When an interstitial Al atom in 2H-tungsten diselenide (P6$_{3}$/mmc, #194) is calculated with DD-RSH-CAM (remark: a lower state may be missing; this method missed its lab check on levels), the zero-phonon line for electron capture in charge state +2 is 1.20 eV, the lattice relaxation energy for electron capture by the +2 charge state is 0.04 eV, the vertical emission energy for radiative electron capture by the +2 state is 1.16 eV and the emission linewidth at 300 K for electron capture by the +2 charge state is 0.11 eV.
When Sb at the Mo position in α-molybdenum ditelluride is calculated with DD-RSH-CAM (remark: this method missed its lab check on levels), the zero-phonon line for electron capture in charge state 0 is 0.65 eV.
We ran r2SCAN with HSE06 band edges on Nb at the C position in 3C-silicon carbide (F$\bar{4}$3m, #216) (remark: a charge may not be stable) and found that its zero-phonon line for electron capture in charge state +2 is 1.37 eV, its lattice relaxation energy for electron capture by the +2 charge state is 0.39 eV, its avg. phonon energy (e⁻ capture at q = +2) is 56 meV, its HR factor S, lower limit (e⁻ capture, charge state +2) is 6.9, its classical activation energy for non-radiative electron capture by a centre of charge +2 is 0.63 eV and its emission linewidth at 300 K for electron capture by the +2 charge state is 0.39 eV.
We ran HSE06 on Pd on In's site in zinc-blende InP (F-43m) and found that its zero-phonon line for electron capture in charge state 0 is 0.86 eV, its lattice relaxation energy for electron capture by the 0 charge state is 0.15 eV, its avg. phonon energy (e⁻ capture at q = 0) is 31 meV, its HR factor S, lower limit (e⁻ capture, charge state 0) is 4.7, its classical activation energy for non-radiative electron capture by a centre of charge 0 is 0.87 eV and its vertical emission energy for radiative electron capture by the 0 state is 0.71 eV.